Calculated properties

1. gas-phase reaction CuCp(NH3) → CuCp + NH3: a collision-limit estimate on ωB97M(2)//PBE0-D3(BJ) (remark: not checked against measurements) log10 of an upper bound on the high-pressure rate constant in s⁻¹ (200 °C) -2.1, log10 of an upper bound on the high-pressure rate constant in s⁻¹ (300 °C) 1.0, log10 of an upper bound on the high-pressure rate constant in s⁻¹ (400 °C) 3.2
2. gas-phase reaction ZnMe(NHMe) → ZnMe + NHMe: a collision-limit estimate on r2SCAN-D4//PBE0-D3(BJ) (remark: not checked against measurements) log10 of an upper bound on the high-pressure rate constant in s⁻¹ (200 °C) -15.1, log10 of an upper bound on the high-pressure rate constant in s⁻¹ (300 °C) -9.4, log10 of an upper bound on the high-pressure rate constant in s⁻¹ (400 °C) -5.3